First-principles data

ordered In0.875Al0.125As0.625Sb0.375 [Pm, #6] was studied in MS0, where its theoretical gap between filled and empty levels equals 0.000 eV.